Calculated properties

Q: What does B2GP-PLYP-D3(BJ)//ωB97X-D3(BJ) give for gaseous Ru(CO)2⁺ (doublet, cation of: dicarbonylruthenium)?
A: The relative electronic energy of the quartet state (doublet = 0) is 0.33 eV.

Task: estimate the r²SCAN-D4//ωB97X-D3(BJ) result for gaseous Rh(NH2)⁻ (doublet, anion of: amidorhodium).
Answer: relative electronic energy of the quartet state (doublet = 0) 0.21 eV

Q: What does PBE0-D3(BJ)//ωB97X-D3(BJ) give for gaseous Ru(PMe3)⁻ (doublet, anion of: (trimethylphosphine)ruthenium)?
A: The relative electronic energy of the quartet state (doublet = 0) is 0.29 eV.

Q: What does B2GP-PLYP-D3(BJ)//ωB97X-D3(BJ) give for gaseous Ir(OH)2 (name: dihydroxoiridium) (remark: a ground state's spin is unsure)?
A: The relative electronic energy of the quartet state (doublet = 0) is 0.01 eV.

Task: estimate the PBE0-D3(BJ)//ωB97X-D3(BJ) result for gaseous RhF3⁺ (doublet, cation of: rhodium trifluoride) (remark: a ground state's spin is unsure).
Answer: relative electronic energy of the quartet state (doublet = 0) -0.08 eV

Q: What does ωB97M-V//ωB97X-D3(BJ) give for gaseous RhCp(NMe3)⁻ (doublet, anion of: (cyclopentadienyl)(trimethylamine)rhodium) (remark: a ground state's spin is unsure; the ion is at best metastable)?
A: The relative electronic energy of the quartet state (doublet = 0) is 0.32 eV.

Task: estimate the r²SCAN-D4//ωB97X-D3(BJ) result for gaseous Mo(PF3)2⁻ (doublet, anion of: bis(trifluorophosphine)molybdenum).
Answer: relative electronic energy of the quartet state (doublet = 0) 0.36 eV

Task: estimate the PBE0-D3(BJ)//ωB97X-D3(BJ) result for gaseous TiCl(OMe)⁻ (doublet, anion of: chloro(methoxo)titanium).
Answer: relative electronic energy of the quartet state (doublet = 0) 0.15 eV

Q: What does ωB97M-V//ωB97X-D3(BJ) give for gaseous MoOCl(OEt)⁻ (doublet, anion of: chloro(ethoxo)oxomolybdenum)?
A: The relative electronic energy of the quartet state (doublet = 0) is 0.32 eV.

Q: What does PBE0-D3(BJ)//ωB97X-D3(BJ) give for gaseous RuCl2(CO)2⁺ (doublet, cation of: dicarbonyldichlororuthenium) (remark: a ground state's spin is unsure)?
A: The relative electronic energy of the quartet state (doublet = 0) is 0.06 eV.

Q: What does r²SCAN-D4//ωB97X-D3(BJ) give for gaseous TaOBr⁻ (doublet, anion of: bromooxotantalum)?
A: The relative electronic energy of the quartet state (doublet = 0) is 0.20 eV.

Q: What does ωB97M-V//ωB97X-D3(BJ) give for gaseous Co(CO) (name: carbonylcobalt) (remark: spin-contaminated)?
A: The relative electronic energy of the quartet state (doublet = 0) is 0.33 eV.

Task: estimate the r²SCAN-D4//ωB97X-D3(BJ) result for gaseous IrCl2Br2 (name: dibromodichloroiridium) (remark: a ground state's spin is unsure).
Answer: relative electronic energy of the quartet state (doublet = 0) -0.22 eV

Q: What does PBE0-D3(BJ)//ωB97X-D3(BJ) give for gaseous Ru(MeCp)H⁻ (doublet, anion of: hydrido(methylcyclopentadienyl)ruthenium) (remark: a ground state's spin is unsure)?
A: The relative electronic energy of the quartet state (doublet = 0) is 0.12 eV.

Q: What does ωB97M-V//ωB97X-D3(BJ) give for gaseous W(CO)3(PH3)⁺ (doublet, cation of: tricarbonyl(phosphine)tungsten)?
A: The relative electronic energy of the quartet state (doublet = 0) is 0.28 eV.

Task: estimate the r²SCAN-D4//ωB97X-D3(BJ) result for gaseous MoOCl(NH2)⁻ (doublet, anion of: amidochlorooxomolybdenum).
Answer: relative electronic energy of the quartet state (doublet = 0) 0.14 eV

Task: estimate the ωB97M-V//ωB97X-D3(BJ) result for gaseous Ru(CNMe)⁻ (doublet, anion of: (methyl isocyanide)ruthenium).
Answer: relative electronic energy of the quartet state (doublet = 0) 0.55 eV

Q: What does ωB97M-V//ωB97X-D3(BJ) give for gaseous ZrEtCl⁻ (doublet, anion of: chloro(ethyl)zirconium)?
A: The relative electronic energy of the quartet state (doublet = 0) is 0.30 eV.

Q: What does r²SCAN-D4//ωB97X-D3(BJ) give for gaseous CrBr4⁺ (doublet, cation of: chromium tetrabromide) (remark: a ground state's spin is unsure)?
A: The relative electronic energy of the quartet state (doublet = 0) is 1.49 eV.

Task: estimate the r²SCAN-D4//ωB97X-D3(BJ) result for gaseous Ru(CO)(CNMe)⁺ (doublet, cation of: carbonyl(methyl isocyanide)ruthenium).
Answer: relative electronic energy of the quartet state (doublet = 0) 0.40 eV

Q: What does ωB97M-V//ωB97X-D3(BJ) give for gaseous RhOCl2 (name: dichlorooxorhodium)?
A: The relative electronic energy of the quartet state (doublet = 0) is 0.62 eV.

Q: What does B2GP-PLYP-D3(BJ)//ωB97X-D3(BJ) give for gaseous Mo(O)HCl⁻ (doublet, anion of: chlorohydridooxomolybdenum)?
A: The relative electronic energy of the quartet state (doublet = 0) is 0.28 eV.

Task: estimate the PBE0-D3(BJ)//ωB97X-D3(BJ) result for gaseous Rh(NMe2)2 (name: bis(dimethylamido)rhodium).
Answer: relative electronic energy of the quartet state (doublet = 0) 0.45 eV

Q: What does PBE0-D3(BJ)//ωB97X-D3(BJ) give for gaseous Mo(allyl)(CO)2 (name: (allyl)dicarbonylmolybdenum) (remark: a ground state's spin is unsure)?
A: The relative electronic energy of the quartet state (doublet = 0) is 0.15 eV.